formula & space group & system & theory & remark & result \\
\hline
Pt7Sn3 & C2/m & - & r²SCAN & - & lattice constant a 15.63 Å; lattice constant b 3.940 Å; lattice constant c 5.579 Å; density 16.89 g/cm³; mean distance to the nearest neighbour 2.737 Å; β of the conventional cell 99.87 ° \\
Pt2Pd13 & P-1 & neutral Pd vacancy (site 6 of 7), 30-atom supercell & LDA & - & density of states within about 0.4 eV of the Fermi level 1.703 states/eV per atom \\
L12 TiPt3 & Pm-3m & - & HSE03 & - & density of states within about 0.4 eV of the Fermi level 0.436 states/eV per atom \\
RuNi2Cu & P4/mmm & - & MACE-MPA-0 (machine-learned potential) & without LO-TO splitting & highest zone-center phonon 213 cm⁻¹ \\
CuO2Br & - & (11-20)-oriented film, approximately 9 Å thick, indexed in the unit cell of the ordered structure & BLYP & - & calculated band gap 0.00 eV \\
Nb5Te4(101) & I4/m & film thickness 6.8 Å & PBEsol & - & density of states within about 0.2 eV of the Fermi level 0.669 states/eV per atom \\
Ca3Ga2Ge2 & Immm & - & r²SCAN & - & volume 24.0 Å³ per atom \\
anti-CdI2-type Ta2C & - & substitutional Bi impurity at the Ta site, 1 out of 18 & PBEsol & - & density of states within about 0.4 eV of the Fermi level 0.300 states/eV per atom \\